* Rh2RuTa [P4/mmm]: DFT (PBEsol) c13 215.8 GPa, c33 463.9 GPa, c44 211.8 GPa, isotropically averaged Drude plasma energy 6.161 eV, free-carrier plasma energy in the ab plane 5.886 eV, c-axis Drude plasma frequency 6.678 eV
* Ir2NiRh [I-4m2]: DFT (PBEsol) c13 240.5 GPa, c33 518.5 GPa, c44 221.7 GPa, Poisson's ratio (Voigt–Reuss–Hill average) 0.273, longitudinal sound speed in the polycrystalline material 5.685 km/s, shear sound speed (polycrystalline) 3.176 km/s
* MgAl2Se4 [I-4]: DFT (PBEsol) c13 31.00 GPa, c33 49.44 GPa, c44 29.58 GPa, Poisson's ratio (Voigt–Reuss–Hill average) 0.276, longitudinal sound speed in the polycrystalline material 4.027 km/s, shear sound speed (polycrystalline) 2.241 km/s
* V2Co3Al [P4/mmm]: DFT (PBEsol) c13 165.6 GPa, c33 305.3 GPa, c44 117.5 GPa, largest on-site spin moment 1.288 μB, Poisson's ratio (Voigt–Reuss–Hill average) 0.310, longitudinal sound speed in the polycrystalline material 6.688 km/s
* LiCa2NSe [P4/mmm]: DFT (PBEsol) c13 25.67 GPa, c33 115.3 GPa, c44 42.24 GPa, Poisson's ratio (Voigt–Reuss–Hill average) 0.191, longitudinal sound speed in the polycrystalline material 6.274 km/s, shear sound speed (polycrystalline) 3.877 km/s
* Al4As2PSb [R3m]: DFT (PBEsol) c13 36.91 GPa, c33 136.4 GPa, c44 32.16 GPa, Poisson's ratio (Voigt–Reuss–Hill average) 0.272, empirically estimated Vickers hardness 5.603 GPa, longitudinal sound speed in the polycrystalline material 5.746 km/s
* LaMn3Ti2 [P4/mmm]: DFT (PBEsol) c13 64.18 GPa, c33 96.77 GPa, c44 22.90 GPa, largest on-site spin moment 2.445 μB, Poisson's ratio (Voigt–Reuss–Hill average) 0.334, longitudinal sound speed in the polycrystalline material 4.337 km/s
* Mo2Sn2PtS10 [P-3m1]: rVV10 c13 19.05 GPa, c33 43.20 GPa, c44 13.79 GPa, largest on-site spin moment 0.092 μB, Poisson's ratio (Voigt–Reuss–Hill average) 0.250